First-principles data

Formula  Space group  observed  Method  Incompressibility [GPa]
TiTa₂Al₉  Fmmm  -  EAM (force field)  48
AuCu3-type ScIn3  Pm-3m  -  r2SCAN  64
Pd  Fm-3m  bulk modulus = 180.8 GPa (300 K)  PBEsol  204
CrRu₃Si₄  R3  -  PET-OMat-S (machine-learned potential)  192